compound & functional & energy of the transition state relative to the gas-phase reactant [eV] \\
\hline
CH$_3$CH$_2$CH$_3$* → CH$_3$CHCH$_3$* + H* on Ni/Si-terminated NiSi(111) & RPBE//rev-vdW-DF2 & 1.54 \\
H loss from adsorbed CH$_4$ to give CH$_3$* and H* on β-Mo$_2$N(001) with Mo/N termination & RPBE//rev-vdW-DF2 & 1.09 \\